First-principles data

AgAlI4 (I-4, #82) was studied in r2SCAN+rVV10, where its electron mass m* in the basal (ab) plane equals 0.35 m₀ and its conduction-band effective mass along c equals 0.41 m₀.
Within r2SCAN+U, CrSiO3 (C2/c, #15) is found to have a largest local spin moment inside an integration sphere of 3.14 μB.